Simulation summary

transition-state theory on optB88-vdW//r2SCAN+rVV10 predicts that the reaction HfI4 → HfI3* + I* at a full inhibitor layer of butanal (bound by butanal → C4H7O* + ½ H2; 4.0 per nm²) on clean W(110) (1.48 nm² slab cell, gas phase at 10 Pa) (remark: not checked against measurements; from a constrained structure, not a true saddle; the inhibitors move aside, over an unknown barrier; the product can fall back, so it assumes a further step that takes 1 s; with estimated vibrations) has a log10 of the net rate per site in s⁻¹, ignoring competing reactions (150 °C) of -24.0, a log10 of the net rate per site in s⁻¹, ignoring competing reactions (250 °C) of -20.7 and a log10 of the net rate per site in s⁻¹, ignoring competing reactions (350 °C) of -19.6.
transition-state theory on r2SCAN+rVV10 predicts that the reaction [C6H6N]* + MoO2Cl2 → Cl* + [C6H6N]MoO2Cl at a full inhibitor layer of aniline (bound by aniline + OH* → C6H6N* + H2O; 4.2 per nm²), less one molecule per cell, on amorphous HfO2 with 6.7 OH/nm² (1.19 nm² slab cell, gas phase at 10 Pa) (remark: not checked against measurements; from a constrained structure, not a true saddle; in the adsorbed product the ligand only bridges to the surface; one patch of a glass that a learned potential made; the constraint may raise the top; with estimated vibrations) has a log10 of the net rate per site in s⁻¹, ignoring competing reactions (250 °C) of -1.0, a log10 of the net rate per site in s⁻¹, ignoring competing reactions (400 °C) of -1.1 and a log10 of the net rate per site in s⁻¹, ignoring competing reactions (550 °C) of -1.1.
transition-state theory on HSE06-D3(BJ)//r2SCAN+rVV10 gives the reaction Ru(PhEt)(Et-chd·H)* + H2 → Ru(Et-chd·H)(H2)* + PhEt on Cu2O(100) with 5.6 bridging OH per nm² (a model of copper's native oxide), carrying the product of O-H* + Ru(PhEt)(Et-chd) → O-Ru(PhEt)(Et-chd·H)* (1.43 nm² slab cell, gas phase at 10 Pa) (remark: not checked against measurements; a lower path may exist; from a constrained structure, not a true saddle; with estimated vibrations) a log10 of the net rate per site in s⁻¹, ignoring competing reactions (150 °C) of -6.8, a log10 of the net rate per site in s⁻¹, ignoring competing reactions (250 °C) of -4.8, a log10 of the net rate per site in s⁻¹, ignoring competing reactions (350 °C) of -3.4 and a log10 of the net rate per site in s⁻¹, ignoring competing reactions (450 °C) of -2.3.
transition-state theory on ωB97M-V//r2SCAN+rVV10 predicts that the reaction Mo(CO)6 → Mo(CO)5* + CO at a full inhibitor layer of pivalic acid (bound by tBuCOOH + OH* → C5H9O2* + H2O; 3.6 per nm²) on amorphous Al2O3 with 7.2 OH per nm² (1.11 nm² cell, gas at 10 Pa) (remark: not checked against measurements; from a constrained structure, not a true saddle; one patch of a glass that a learned potential made; the final products' energy is unknown; the slab has a lower form; with estimated vibrations) has a log10 of the net rate per site in s⁻¹, ignoring competing reactions (150 °C) of -65.6, a log10 of the net rate per site in s⁻¹, ignoring competing reactions (250 °C) of -53.1 and a log10 of the net rate per site in s⁻¹, ignoring competing reactions (350 °C) of -44.6.
transition-state theory on ωB97M-V//r2SCAN+rVV10 predicts that the reaction O-H* + SiPh(OMe)3 → O-SiPh(OMe)2* + MeOH (SiPh(OMe)3 = trimethoxy(phenyl)silane) on amorphous SiO2 with 4.1 OH/nm² (1.45 nm² slab cell, gas phase at 10 Pa) (remark: r2SCAN+rVV10 missed its lab check on sticking probabilities; one patch of a glass that a learned potential made; the slab has a lower form) has a log10 of the net rate per site in s⁻¹, ignoring competing reactions (150 °C) of -5.3, a log10 of the net rate per site in s⁻¹, ignoring competing reactions (250 °C) of -4.3, a log10 of the net rate per site in s⁻¹, ignoring competing reactions (350 °C) of -4.4 and a log10 of the net rate per site in s⁻¹, ignoring competing reactions (450 °C) of -4.5.
transition-state theory on r2SCAN+rVV10 gives the reaction RuCpEt(CO)2 → C9H9O2Ru* + H* (by C-H scission; RuCpEt(CO)2 = dicarbonyl(cyclopentadienyl)(ethyl)ruthenium) on clean Ru(0001) (1.01 nm² slab cell, gas phase at 10 Pa) (remark: this method missed its lab check on sticking probabilities; a lower path may exist; with estimated vibrations) a log10 of the net rate per site in s⁻¹, ignoring competing reactions (150 °C) of 4.2, a log10 of the net rate per site in s⁻¹, ignoring competing reactions (250 °C) of 4.2, a log10 of the net rate per site in s⁻¹, ignoring competing reactions (350 °C) of 4.1 and a log10 of the net rate per site in s⁻¹, ignoring competing reactions (450 °C) of 4.1.
transition-state theory on rev-vdW-DF2//r2SCAN+rVV10 gives the reaction MoCp2H2 → MoH(C5H5)2* + H* (MoCp2H2 = bis(cyclopentadienyl)dihydridomolybdenum) at a full inhibitor layer of butanethiol (bound by BuSH → C4H9S* + ½ H2; 5.9 per nm²) on bare Mo(110) (1.54 nm² cell, gas at 10 Pa) (remark: not checked against measurements; from a constrained structure, not a true saddle; the final products' energy is unknown; the inhibitors move aside, over an unknown barrier; the top may be a constrained point on the way into the layer; with estimated vibrations) a log10 of the net rate per site in s⁻¹, ignoring competing reactions (150 °C) of -44.5, a log10 of the net rate per site in s⁻¹, ignoring competing reactions (250 °C) of -36.2 and a log10 of the net rate per site in s⁻¹, ignoring competing reactions (350 °C) of -30.6.
transition-state theory on rev-vdW-DF2//r2SCAN+rVV10 gives the reaction Ru(tmm)(CO)3 → Ru(tmm)(CO)2* + CO* (Ru(tmm)(CO)3 = tricarbonyl(trimethylenemethane)ruthenium) at a full inhibitor layer of 1,2,4-triazole (bound by triazole → C2H2N3* + ½ H2; 5.6 per nm²) on TiN (100), bare (1.78 nm² slab cell, gas phase at 10 Pa) (remark: not checked against measurements; from a constrained structure, not a true saddle; the final products' energy is unknown; with estimated vibrations) a log10 of the net rate per site in s⁻¹, ignoring competing reactions (150 °C) of -48.0, a log10 of the net rate per site in s⁻¹, ignoring competing reactions (250 °C) of -39.3 and a log10 of the net rate per site in s⁻¹, ignoring competing reactions (350 °C) of -33.3.